The La_{Zr}–Y_{Zr} center in zircon-type ZrSiO4 (global-minimum configuration found for each charge state) was studied in DFT-HSE06 (remark: the supercell may bias an open shell's anisotropy; it may have changed its form; not checked against measurements), where its change in defect formation energy at +2% biaxial strain in the (001) plane for charge state -1, with the Fermi level at the VBM equals -826 meV.